First-principles data

formula & symmetry & functional & formation energy [eV/atom] \\
\hline
Ca2ThS4 & Cmmm & SevenNet-0 (machine-learned potential) & -2.03 \\
As1 H1 Sr1 & #11 & rSCAN & -0.87 \\